HSEsol run on La2Sm2CdZnPdPtO12 [P-1, triclinic] (remark: 4f levels left out) finished: theoretical minimum direct energy gap = 3.09 eV, theoretical band gap including spin-orbit coupling = 2.99 eV